Simulation summary

When a Zn atom (bonded to 5 O; 3.17 Å from the defect) at an O vacancy (charge +2; the missing O was bonded to 2 Ga and 1 Zn; nearest metals Zn at 2.6 Å, Ga at 2.9 Å, Ga at 3.0 Å, Zn at 3.1 Å and Zn at 3.2 Å) in amorphous phase of In-Ga-Zn-O with 1:1:2 cation stoichiometry is calculated with HSE06 on r2SCAN geometries (remark: such values missed their lab check; a learned potential made the glass; includes a lasting rearrangement of the glass), the zinc-67 quadrupolar coupling C_Q is -28.5 MHz.
When a Zn atom (bonded to 5 O; 3.65 Å from the defect) at an O vacancy with one H 2.0 Å away (charge -1; as H on metal; the missing O was bonded to 1 In, 1 Ga and 1 Zn; the metals nearest to the vacant site are Zn at 1.6 Å, Ga at 1.7 Å, In at 2.3 Å, Zn at 3.4 Å and In at 3.4 Å) in amorphous phase of In-Ga-Zn-O with 5:1:6 cation stoichiometry is calculated with LAK on r2SCAN geometries (remark: such values missed their lab check; a learned potential made the glass; it may ionize in a larger cell; metals trap two of the electrons, and in HSE06 such forms are almost never as stable as charge +1), the zinc-67 quadrupolar coupling C_Q is -14.9 MHz.
We ran LAK on r2SCAN geometries on a Zn atom (bonded to 4 O at 1.94 to 2.02 Å) in amorphous phase of In-Ga-Zn-O with 3:2:1 cation stoichiometry (melt-quench model no. 7, without defects) (remark: such values missed their lab check; a learned potential made the glass) and found that its zinc-67 quadrupolar coupling C_Q is 13.6 MHz.
When a Zn atom (bonded to 4 O; to 5 O without the defect; 2.46 Å from the defect) at an O vacancy holding two H (charge +2; as one H on metal and a hydroxyl; the missing O was bonded to 2 Ga and 2 Zn; nearest metals Ga at 1.7 Å, Ga at 2.3 Å, Zn at 2.4 Å, Zn at 2.5 Å and Ga at 3.5 Å) in amorphous gallium zinc oxide with an atomic Ga:Zn ratio of 2:1 is calculated with r2SCAN (remark: such values missed their lab check; a learned potential made the glass), the zinc-67 quadrupolar coupling C_Q is 13.1 MHz and the quadrupole asymmetry parameter η is 0.54.
When a Zn atom (bonded to 4 O; 4.00 Å from the defect) at interstitial H (charge -1; as a hydroxyl; nearest metals Zn at 2.2 Å, Zn at 2.3 Å, Zn at 2.3 Å, Zn at 2.4 Å and Zn at 2.5 Å) in amorphous gallium zinc oxide with an atomic Ga:Zn ratio of 1:5 is calculated with r2SCAN (remark: such values missed their lab check; a learned potential made the glass; it may ionize in a larger cell; metals trap two of the electrons, and in HSE06 such forms are almost never as stable as charge +1), the zinc-67 quadrupolar coupling C_Q is -24.2 MHz and the quadrupole asymmetry parameter η is 0.84.
We ran r2SCAN on a Zn atom (bonded to 4 O and 1 H; to 4 O without the defect; 1.69 Å from the defect) at interstitial H (charge -1; as H on metal; nearest metals Zn at 1.6 Å, Zn at 1.7 Å, Zn at 3.2 Å, Zn at 3.2 Å and Zn at 3.2 Å) in amorphous indium zinc oxide with an atomic In:Zn ratio of 1:2 (remark: such values missed their lab check; a learned potential made the glass; usually not the lowest form at this charge) and found that its zinc-67 quadrupolar coupling C_Q is -17.0 MHz and its quadrupole asymmetry parameter η is 0.79.
We ran LAK on r2SCAN geometries on a Zn atom (bonded to 5 O at 1.96 to 2.23 Å) in amorphous indium zinc oxide with an atomic In:Zn ratio of 1:5 (melt-quench model no. 6, without defects) (remark: such values missed their lab check; a learned potential made the glass; the sign means little, as η is near 1) and found that its zinc-67 quadrupolar coupling C_Q is -20.2 MHz.
We ran r2SCAN with semicore states on a Zn atom (bonded to 4 O at 1.93 to 2.01 Å) in a-InGaZnO4 (cooling rate 3 K/ps) (melt-quench model no. 6, without defects) (remark: such values missed their lab check; a learned potential made the glass) and found that its zinc-67 quadrupolar coupling C_Q is 13.7 MHz.
We ran r2SCAN with semicore states on a Zn atom (bonded to 4 O at 1.95 to 2.03 Å) in amorphous indium zinc oxide with an atomic In:Zn ratio of 1:3 (melt-quench model no. 6, without defects) (remark: such values missed their lab check; a learned potential made the glass) and found that its zinc-67 quadrupolar coupling C_Q is -21.9 MHz.
When a Zn atom (bonded to 4 O; 3.43 Å from the defect) at interstitial H (charge +1; as a hydroxyl; nearest metals Ga at 2.4 Å, In at 2.5 Å, Zn at 2.6 Å, Zn at 2.7 Å and In at 3.2 Å) in amorphous phase of In-Ga-Zn-O with 2:1:3 cation stoichiometry is calculated with LAK on r2SCAN geometries (remark: such values missed their lab check; a learned potential made the glass; includes a lasting rearrangement of the glass), the zinc-67 quadrupolar coupling C_Q is 24.8 MHz.
When a Zn atom (bonded to 4 O at 1.88 to 1.98 Å) in amorphous indium zinc oxide with an atomic In:Zn ratio of 2:1 (melt-quench model no. 8, without defects) is calculated with r2SCAN with semicore states (remark: such values missed their lab check; a learned potential made the glass; the sign means little, as η is near 1), the zinc-67 quadrupolar coupling C_Q is 15.5 MHz.
When a Zn atom (bonded to 5 O; 3.25 Å from the defect) at an O vacancy holding two H (charge 0; as two H on metals; the missing O was bonded to 3 In and 1 Zn; nearest metals In at 2.0 Å, Zn at 2.1 Å, In at 2.2 Å, In at 2.3 Å and Zn at 3.6 Å) in amorphous phase of In-Ga-Zn-O with 2:1:2 cation stoichiometry is calculated with HSE06 on r2SCAN geometries (remark: such values missed their lab check; a learned potential made the glass; the sign means little, as η is near 1), the zinc-67 quadrupolar coupling C_Q is -16.7 MHz.
We ran HSE06 on r2SCAN geometries on a Zn atom (bonded to 4 O; 3.02 Å from the defect) at interstitial H (charge +1; as a hydroxyl; nearest metals Zn at 2.2 Å, Ga at 2.5 Å, Zn at 2.5 Å, Zn at 2.9 Å and Ga at 3.0 Å) in amorphous gallium zinc oxide with an atomic Ga:Zn ratio of 1:2 (remark: such values missed their lab check; a learned potential made the glass) and found that its zinc-67 quadrupolar coupling C_Q is -19.9 MHz.
We ran r2SCAN on a Zn atom (bonded to 5 O; 3.71 Å from the defect) at an O vacancy with one H 2.9 Å away (charge -1; as H on metal; the missing O was bonded to 1 Ga and 2 Zn; the metals nearest to the vacant site are Ga at 1.5 Å, Zn at 1.7 Å, Zn at 1.8 Å, Zn at 2.7 Å and Ga at 3.3 Å) in amorphous In-Ga-Zn oxide (In:Ga:Zn = 1:3:6) (remark: such values missed their lab check; a learned potential made the glass; metals trap two of the electrons, and in HSE06 such forms are almost never as stable as charge +1) and found that its zinc-67 quadrupolar coupling C_Q is -6.0 MHz and its quadrupole asymmetry parameter η is 0.70.
When a Zn atom (bonded to 4 O at 1.94 to 2.08 Å) (the lower in coupling of 2 such) in amorphous phase of In-Ga-Zn-O with 1:2:1 cation stoichiometry (melt-quench model no. 7, without defects) is calculated with LAK on r2SCAN geometries (remark: such values missed their lab check; a learned potential made the glass), the zinc-67 quadrupolar coupling C_Q is 15.2 MHz.
When a Zn atom (bonded to 4 O at 1.88 to 2.12 Å) in amorphous gallium zinc oxide with an atomic Ga:Zn ratio of 1:1 (melt-quench model no. 8, without defects) is calculated with r2SCAN with semicore states (remark: such values missed their lab check; a learned potential made the glass), the zinc-67 quadrupolar coupling C_Q is -26.5 MHz.
When a Zn atom (bonded to 4 O; 2.93 Å from the defect) at interstitial H (charge -1; as H on metal; nearest metals In at 1.8 Å, Zn at 1.9 Å, In at 2.8 Å, Zn at 2.9 Å and In at 2.9 Å) in amorphous indium zinc oxide with an atomic In:Zn ratio of 5:1 is calculated with r2SCAN (remark: such values missed their lab check; a learned potential made the glass; usually not the lowest form at this charge; the sign means little, as η is near 1), the zinc-67 quadrupolar coupling C_Q is 22.6 MHz and the quadrupole asymmetry parameter η is 0.97.
When a Zn atom (bonded to 4 O; 3.19 Å from the defect) at an O vacancy with one H 2.9 Å away (charge -1; as H on metal; the missing O was bonded to 4 Zn; the metals nearest to the vacant site are Zn at 1.1 Å, Zn at 1.6 Å, Zn at 2.2 Å, Zn at 3.2 Å and Zn at 3.3 Å) in amorphous In-Ga-Zn oxide (In:Ga:Zn = 1:1:4) is calculated with r2SCAN (remark: such values missed their lab check; a learned potential made the glass; metals trap two of the electrons, and in HSE06 such forms are almost never as stable as charge +1; includes a lasting rearrangement of the glass), the zinc-67 quadrupolar coupling C_Q is 21.3 MHz and the quadrupole asymmetry parameter η is 0.72.
We ran LAK on r2SCAN geometries on a Zn atom (neighbours O at 1.96, 1.99 and 2.04 Å; H at 1.60 Å; nearest metal In at 3.06 Å; 1.6 Å from the defect) at an O vacancy holding one H (charge -1; as H on metal; the missing O was bonded to 2 In and 2 Zn; nearest metals Zn at 1.7 Å, In at 2.2 Å, Zn at 2.3 Å, In at 2.6 Å and Zn at 3.7 Å) in amorphous In-Ga-Zn oxide (In:Ga:Zn = 3:1:1) (remark: such values missed their lab check; a learned potential made the glass; it may ionize in a larger cell; metals trap two of the electrons, and in HSE06 such forms are almost never as stable as charge +1; the sign means little, as η is near 1) and found that its zinc-67 quadrupolar coupling C_Q is 19.8 MHz and its quadrupole asymmetry parameter η is 0.98.
When a Zn atom (bonded to 4 O at 1.90 to 2.26 Å) in amorphous phase of In-Ga-Zn-O with 5:1:3 cation stoichiometry (melt-quench model no. 5, without defects) is calculated with LAK on r2SCAN geometries (remark: such values missed their lab check; a learned potential made the glass), the zinc-67 quadrupolar coupling C_Q is 38.2 MHz.
We ran r2SCAN with semicore states on a Zn atom (bonded to 4 O at 1.90 to 2.09 Å) in amorphous gallium zinc oxide with an atomic Ga:Zn ratio of 5:1 (melt-quench model no. 6, without defects) (remark: such values missed their lab check; a learned potential made the glass) and found that its zinc-67 quadrupolar coupling C_Q is 19.0 MHz.
We ran r2SCAN on a Zn atom (bonded to 4 O; 2.96 Å from the defect) at an O vacancy (charge 0; the missing O was bonded to 1 Ga and 3 Zn; nearest metals Zn at 1.2 Å, Ga at 1.4 Å, Zn at 3.0 Å, Zn at 3.2 Å and Ga at 3.2 Å) in amorphous In-Ga-Zn oxide (In:Ga:Zn = 1:3:2) (remark: such values missed their lab check; a learned potential made the glass; includes a lasting rearrangement of the glass) and found that its zinc-67 quadrupolar coupling C_Q is 37.8 MHz and its quadrupole asymmetry parameter η is 0.16.